According to vdW-DF-C09, Co6TiTa (Pmm2, no. 25) has a net moment of 0.66 μB/atom.